Computed values

Formula  Space group  Method  Remark  Result
Mg$_{2}$PdO$_{4}$  Cmmm  SCAN+rVV10  -  theoretical energy gap 2.07 eV
GaAl4As5  I-4  r2SCAN  -  lowest Γ-point phonon frequency excluding acoustic modes (imaginary reported as negative) 108.6 1/cm; average ε$_{∞}$ 8.751; n$_{∞}$ (orientational average) 2.958; optical anisotropy Δn (n$_{e}$ − n$_{o}$) -0.002
Al4ZrSiO10  Amm2  MACE-MPA-0+D3(BJ) (machine-learned potential)  -  E$_{f}$ -3.16 eV per atom
La$_{2}$Cr$_{2}$O$_{3}$Te$_{2}$  I4/mmm  PET-OMat-S (machine-learned potential)  not the ground state  G$_{H}$ 21.85 GPa; Young's modulus E in the Hill approximation 59.28 GPa; elastic tensor component C$_{11}$ 148.5 GPa; elastic tensor component C$_{12}$ 64.57 GPa; elastic tensor component C$_{13}$ 45.93 GPa; elastic tensor component C$_{33}$ 68.59 GPa